[HSE06 on r2SCAN geometries] amorphous In-Ga-Zn-O (In:Ga:Zn = 3:1:1), Ga atom (bonded to 4 O; 3.54 Å from the defect) at an O vacancy holding one H (charge -1; as H on metal; the missing O was bonded to 2 In and 2 Zn; nearest metals Zn at 1.7 Å, Zn at 1.9 Å, In at 2.4 Å, Zn at 2.5 Å and Ga at 3.2 Å) (remark: such values missed their lab check; a learned potential made the glass; it may ionize in a larger cell; metals trap two of the electrons, and in HSE06 such forms are almost never as stable as charge +1; includes a lasting rearrangement of the glass): ⁷¹Ga C_Q = -23.4 MHz
[LAK on r2SCAN geometries] amorphous In-Ga-Zn oxide (In:Ga:Zn = 2:1:3), Ga atom (bonded to 5 O; 3.45 Å from the defect) at an O vacancy with one H 3.7 Å away (charge +1; as H on metal; the missing O was bonded to 3 In and 2 Zn; the metals nearest to the vacant site are Zn at 2.2 Å, In at 2.2 Å, In at 2.3 Å, In at 2.5 Å and Zn at 2.5 Å) (remark: such values missed their lab check; a learned potential made the glass): ⁷¹Ga C_Q = -20.4 MHz
[HSE06 on r2SCAN geometries] a-InGaO (In:Ga = 2:1), Ga atom (bonded to 5 O; 2.47 Å from the defect) at interstitial H (charge +1; as a hydroxyl; nearest metals Ga at 2.2 Å, Ga at 2.5 Å, In at 2.7 Å, In at 2.8 Å and Ga at 2.8 Å) (remark: such values missed their lab check; a learned potential made the glass): ⁷¹Ga C_Q = 21.2 MHz
[LAK on r2SCAN geometries] a-GaZnO (Ga:Zn = 2:1), Ga atom (bonded to 4 O; 3.67 Å from the defect) at interstitial H (charge -1; as H on metal; nearest metals Ga at 1.6 Å, Zn at 1.9 Å, Ga at 3.0 Å, Ga at 3.3 Å and Ga at 3.6 Å) (remark: such values missed their lab check; a learned potential made the glass; usually not the lowest form at this charge; includes a lasting rearrangement of the glass; the sign means little, as η is near 1): ⁷¹Ga C_Q = 11.9 MHz
[r2SCAN] a-InGaO (In:Ga = 1:5), Ga atom (bonded to 5 O at 1.86 to 2.02 Å) (the 2nd highest in coupling of 3 such), no defects, quench #7 (remark: such values missed their lab check; a learned potential made the glass): ⁷¹Ga C_Q = 10.8 MHz, ηQ = 0.73
[HSE06 on r2SCAN geometries] amorphous In-Ga-Zn-O (In:Ga:Zn = 2:3:1), Ga atom (neighbours O at 1.85, 1.87, 2.15 and 2.16 Å; H at 1.58 Å; nearest metal In at 3.29 Å; 1.58 Å from the defect) at an O vacancy holding two H (charge +2; as one H on metal and a hydroxyl; the missing O was bonded to 2 In and 2 Ga; nearest metals Ga at 1.9 Å, Ga at 2.4 Å, In at 2.5 Å, In at 3.0 Å and In at 3.4 Å) (remark: such values missed their lab check; a learned potential made the glass; the sign means little, as η is near 1): ⁷¹Ga C_Q = 28.6 MHz, ηQ = 0.98
[r2SCAN] amorphous Ga-Zn oxide (Ga:Zn = 1:2), Ga atom (bonded to 4 O; 2.60 Å from the defect) at an O vacancy (charge +2; the missing O was bonded to 2 Ga and 2 Zn; nearest metals Zn at 2.1 Å, Ga at 2.5 Å, Ga at 2.6 Å, Ga at 2.6 Å and Zn at 2.7 Å) (remark: such values missed their lab check; a learned potential made the glass): ⁷¹Ga C_Q = 12.2 MHz, ηQ = 0.44
[r2SCAN] Ga2O3 in the amorphous phase, Ga atom (bonded to 5 O; 3.56 Å from the defect) at an O vacancy (charge +2; the missing O was bonded to 3 Ga; nearest metals Ga at 1.7 Å, Ga at 2.1 Å, Ga at 2.8 Å, Ga at 3.1 Å and Ga at 3.6 Å) (remark: such values missed their lab check; a learned potential made the glass; includes a lasting rearrangement of the glass): ⁷¹Ga C_Q = -21.3 MHz, ηQ = 0.65
[r2SCAN] amorphous Ga-Zn oxide (Ga:Zn = 5:1), Ga atom (bonded to 4 O; 3.22 Å from the defect) at an O vacancy with one H 2.1 Å away (charge -1; as H on metal; the missing O was bonded to 3 Ga; the metals nearest to the vacant site are Ga at 1.5 Å, Ga at 1.6 Å, Ga at 2.1 Å, Ga at 3.2 Å and Zn at 3.3 Å) (remark: such values missed their lab check; a learned potential made the glass; metals trap two of the electrons; the sign means little, as η is near 1): ⁷¹Ga C_Q = 15.8 MHz, ηQ = 0.94
[HSE06 on r2SCAN geometries] amorphous In-Ga-Zn-O (In:Ga:Zn = 3:2:1), Ga atom (bonded to 5 O at 1.86 to 2.02 Å), no defects, quench #7 (remark: such values missed their lab check; a learned potential made the glass): ⁷¹Ga C_Q = 15.1 MHz
[LAK on r2SCAN geometries] a-InGaO (In:Ga = 1:2), Ga atom (with a share of the trapped electrons; neighbours O at 1.86, 1.93 and 2.01 Å; nearest metal Ga at 2.59 Å; 2.78 Å from the defect) at interstitial H (charge -1; as a hydroxyl; nearest metals Ga at 2.5 Å, In at 2.7 Å, Ga at 2.8 Å, Ga at 3.0 Å and In at 3.1 Å) (remark: such values missed their lab check; a learned potential made the glass; metals trap two of the electrons, and in HSE06 such forms are almost never as stable as charge +1; the sign means little, as η is near 1): ⁷¹Ga C_Q = 25.8 MHz, ηQ = 0.96
[HSE06 on r2SCAN geometries] InGaZnO4 quenched into the amorphous state at 270 K ps⁻¹, Ga atom (bonded to 4 O; to 5 O without the defect; 2.31 Å from the defect) at an O vacancy with one H 3.0 Å away (charge -1; as H on metal; the missing O was bonded to 1 In, 1 Ga and 1 Zn; the metals nearest to the vacant site are Zn at 1.6 Å, In at 2.0 Å, Ga at 2.5 Å, Zn at 3.1 Å and Zn at 3.5 Å) (remark: such values missed their lab check; a learned potential made the glass; it may ionize in a larger cell; metals trap two of the electrons, and in HSE06 such forms are almost never as stable as charge +1; includes a lasting rearrangement of the glass): ⁷¹Ga C_Q = 26.7 MHz
[HSE06 on r2SCAN geometries] amorphous In-Ga-Zn oxide (In:Ga:Zn = 1:1:4), Ga atom (bonded to 5 O; to 4 O without the defect; 2.71 Å from the defect) at interstitial H (charge +1; as a hydroxyl; nearest metals Zn at 2.3 Å, Ga at 2.6 Å, Ga at 2.7 Å, In at 2.9 Å and Zn at 2.9 Å) (remark: such values missed their lab check; a learned potential made the glass): ⁷¹Ga C_Q = 27.6 MHz
[r2SCAN] a-InGaO (In:Ga = 3:1), Ga atom (bonded to 4 O; 3.82 Å from the defect) at an O vacancy with one H 2.3 Å away (charge -1; as H on metal; the missing O was bonded to 4 In; the metals nearest to the vacant site are Ga at 1.6 Å, In at 2.2 Å, In at 2.3 Å, In at 2.6 Å and In at 3.7 Å) (remark: such values missed their lab check; a learned potential made the glass; it may ionize in a larger cell; metals trap two of the electrons, and in HSE06 such forms are almost never as stable as charge +1): ⁷¹Ga C_Q = 25.1 MHz, ηQ = 0.47
[LAK on r2SCAN geometries] a-GaZnO (Ga:Zn = 1:1), Ga atom (bonded to 4 O; 2.91 Å from the defect) at an O vacancy holding two H (charge 0; as two H on metals; the missing O was bonded to 2 Ga and 1 Zn; nearest metals Ga at 1.8 Å, Ga at 1.9 Å, Zn at 2.4 Å, Zn at 2.6 Å and Ga at 3.4 Å) (remark: such values missed their lab check; a learned potential made the glass; includes a lasting rearrangement of the glass): ⁷¹Ga C_Q = -16.2 MHz
[HSE06 on r2SCAN geometries] amorphous In-Ga-Zn-O (In:Ga:Zn = 1:2:1), Ga atom (with a share of the trapped electrons; neighbours O at 1.94, 2.01 and 2.07 Å; nearest metal Zn at 2.46 Å; 1.85 Å from the defect) at an O vacancy holding one H (charge -1; as H on metal; the missing O was bonded to 1 In, 1 Ga and 1 Zn; nearest metals Zn at 1.7 Å, Ga at 1.9 Å, In at 2.6 Å, Ga at 3.0 Å and Ga at 3.4 Å) (remark: such values missed their lab check; a learned potential made the glass; it may ionize in a larger cell; metals trap two of the electrons, and in HSE06 such forms are almost never as stable as charge +1): ⁷¹Ga C_Q = -30.8 MHz, ηQ = 0.39
[r2SCAN] amorphous In-Ga-Zn-O (In:Ga:Zn = 1:3:2), Ga atom (bonded to 4 O; 3.69 Å from the defect) at interstitial H (charge -1; as H on metal; nearest metals Ga at 1.6 Å, Zn at 1.8 Å, Ga at 3.1 Å, In at 3.2 Å and Ga at 3.3 Å) (remark: such values missed their lab check; a learned potential made the glass; usually not the lowest form at this charge): ⁷¹Ga C_Q = 14.5 MHz, ηQ = 0.77
[HSE06 on r2SCAN geometries] a-InGaO (In:Ga = 1:1), Ga atom (bonded to 4 O; 2.71 Å from the defect) at an O vacancy holding one H (charge +1; as H on metal; the missing O was bonded to 3 In and 1 Ga; nearest metals In at 2.5 Å, In at 2.5 Å, In at 2.7 Å, Ga at 2.7 Å and In at 3.0 Å) (remark: such values missed their lab check; a learned potential made the glass; includes a lasting rearrangement of the glass): ⁷¹Ga C_Q = 12.9 MHz
[LAK on r2SCAN geometries] amorphous In-Ga-Zn-O (In:Ga:Zn = 1:4:1), Ga atom (bonded to 4 O; 2.84 Å from the defect) at interstitial H (charge -1; as a hydroxyl; nearest metals Ga at 2.4 Å, Ga at 2.6 Å, Zn at 2.7 Å, Ga at 2.8 Å and In at 3.0 Å) (remark: such values missed their lab check; a learned potential made the glass; it may ionize in a larger cell; metals trap two of the electrons, and in HSE06 such forms are almost never as stable as charge +1): ⁷¹Ga C_Q = -7.5 MHz
[r2SCAN] amorphous In-Ga-Zn oxide (In:Ga:Zn = 4:1:1), Ga atom (bonded to 4 O at 1.82 to 1.89 Å) (the higher in coupling of 2 such), defect-free, quenched sample 7 (remark: such values missed their lab check; a learned potential made the glass): ⁷¹Ga C_Q = 13.2 MHz, ηQ = 0.44
[r2SCAN] amorphous In-Ga-Zn-O (In:Ga:Zn = 2:1:2), Ga atom (bonded to 4 O; 3.85 Å from the defect) at an O vacancy (charge +2; the missing O was bonded to 2 In, 1 Ga and 1 Zn; nearest metals Zn at 2.0 Å, Ga at 2.5 Å, In at 2.6 Å, In at 2.7 Å and Ga at 2.8 Å) (remark: such values missed their lab check; a learned potential made the glass): ⁷¹Ga C_Q = 19.0 MHz, ηQ = 0.54